Simulation summary

Calculations on AgBi5Te8 [C2/m] with r2SCAN+rVV10 yield a magnetic moment per atom of 0.0 μ_B/atom.
With r2SCAN+rVV10, we obtain for orthorhombic AlNa3P2 [Ibam, #72] a mass per unit volume of 1.99 g/cc, an energy above the convex hull of competing phases of -62 meV atom⁻¹ and an E_coh of 3.01 eV per atom. When AlNa3P2 (Ibam) is measured, the density is 1.94 g/cm³ (orthorhombic, calculated from X-ray cell).
With r²SCAN, we obtain for Bi2ZnPdO6 [P21/c] a calculated band gap of 1.0 eV.
With r²SCAN, we obtain for tetragonal Bi2AgY [P4/nmm, #129] a mass per unit volume of 9.65 g/cc, an energy above the convex hull of competing phases of 52 meV atom⁻¹, an E_coh of 3.40 eV per atom and an electronic DOS g(EF) of 0.38 per eV per atom.
With r2SCAN+rVV10, for the best-conducting or the mean polarisation, we obtain for orthorhombic TlKC4 [Cmmm, #65] an energy of the lowest-lying plasmon mode for the most conducting or the mean polarization of 7.49 eV.
Calculations on hexagonal InPt [P6/mmm, #191] with r2SCAN+rVV10 yield a dω/dP of the highest-frequency Γ-point mode of 3.92 cm⁻¹ per GPa, a −∂ln ω/∂ln V of the highest-frequency phonon at Γ of 2.81, a pressure derivative of the highest Raman-active phonon frequency of 1.25 cm⁻¹ per GPa, a lowest Grüneisen coefficient of Brillouin-zone-centre vibrations with frequencies exceeding 50 cm⁻¹ of -1.36, a hydrostatic bulk modulus of 144 GPa and a highest zone-centre vibrational wavenumber excluding the longitudinal-optical (LO) shift of 201 cm^-1.
Calculations on Ac2RhTl4In4 [P4/mmm] with r²SCAN yield a formation energy per atom of -0.4 eV per atom.
With a learned potential, harmonic, on a structure that the potential relaxed and DFT didn't, we obtain for rhombohedral ZnSrK2Sb2 [R-3m, #166] (element: Sr) a lowest Γ-point optical phonon frequency from a machine-learned potential (negative if imaginary) of 55 cm^-1, a ML-potential frequency of the top Gamma-point phonon excluding the LO shift of 272 cm^-1, a lowest cell-doubling zone-boundary phonon frequency (MLIP, imaginary modes shown as negative) of 22 cm^-1, a frequency of the most unstable phonon mode with a machine-learned interatomic potential (negative, or 0 if all modes are stable) of 0 cm^-1, an upper limit of the phonon spectrum predicted by an ML potential of 289 cm^-1 and a ⟨ωph⟩ (ML potential) of 102 cm^-1.
Calculations on tetragonal BiYTe [P4/nmm, #129] (wavelength: 633, thickness: 10) with PBE, from the optical spectrum yield a plasma frequency of the Drude term of 4.46 eV.
Calculations on monoclinic WCs2Te4 [P21/m, #11] with r2SCAN+rVV10 yield an average volume per atom of 43 Å3/atom.
Calculations on tetragonal Ir2CeB2C [I4/mmm, #139] with r²SCAN yield a mass per unit volume of 12.15 g/cc, an energy above the convex hull of competing phases of 3 meV atom⁻¹, an E_coh of 7.05 eV per atom and an electronic DOS g(EF) of 0.31 per eV per atom.
Calculations on cubic AgSc3N [Pm-3m, #221] with r²SCAN yield a largest atom-resolved magnetic moment of 0.14 Bohr magnetons, a saturation magnetization of 0.16 T, an absolute spin polarisation at the Fermi level of 62 % and a FM stabilisation energy against the most favourable competing order of 19 meV per magnetic atom.